Computed values

Calculations on RhPbS (#14) with MS-PBEl yield a reflectance at 589 nm of 52.87 %, an optical constant n at 589 nm of 4.074, a k (589 nm) of 2.971, an optical constant n at 193 nm of 1.375 and a k (193 nm) of 1.796. Calculations on InB3NP3 (#6) (at 6 gigapascals) with SOGGA yield a reflectance at 589 nm of 43.07 %, an optical constant n at 193 nm of 1.572 and a k (193 nm) of 2.381. Calculations on Nb7Pb (I4/mmm) with MS2 yield a reflectance at 589 nm of 58.76 %, an optical constant n at 589 nm of 3.004, a k (589 nm) of 3.620, an optical constant n at 193 nm of 1.115 and a k (193 nm) of 2.724. Calculations on PtRu8 (#139) (at the lattice parameters of PtNi8) with DFT (r2SCAN) yield a reflectance at 589 nm of 76.47 %, an optical constant n at 589 nm of 3.347, a k (589 nm) of 6.164, an optical constant n at 193 nm of 0.591 and a k (193 nm) of 3.070.